Computed values

When rhombohedral Li₄SrBi₂ (112̄0) (R3̄m, No. 166) (9.5 Å film) is calculated with DFT-HSE06, the computed band gap is 1.2 eV.